Q: What does transition-state theory on rev-vdW-DF2//r²SCAN+rVV10 give for the reaction O-H* + RuCpEt(CO)2 → O-RuEt(CO)2* + CpH (RuCpEt(CO)2 = dicarbonyl(cyclopentadienyl)(ethyl)ruthenium) on methylated amorphous SiO2 with 2.8 Si-CH3/nm² and 1.4 OH/nm² (model of SiOCH) (cell footprint 1.45 nm², gas pressure set to 10 Pa) (remark: this method missed its lab check on sticking probabilities; one patch of a glass that a learned potential made; the slab may have a lower form)?
A: The log10 of net reaction events per site per second at 150 °C, disregarding competing reactions is -10.1, the log10 of net reaction events per site per second at 250 °C, disregarding competing reactions is -7.6, the log10 of net reaction events per site per second at 350 °C, disregarding competing reactions is -6.3 and the log10 of net reaction events per site per second at 450 °C, disregarding competing reactions is -5.5.